First-principles data

Q: What does ωB97M-V/SMD//B3LYP-D4 with no outer waters give for Hg(NH2OH)(OH)(H2O)2⁺ (aq) (distorted seesaw, singlet, ligand bound by 1 amine N, protonated at O on N; ligand, in any protonation state: hydroxylamine)?
A: The Wiberg bond order from Hg to the ligand's amine N is 0.34 and the Wiberg bond order from Hg to hydroxide is 0.48.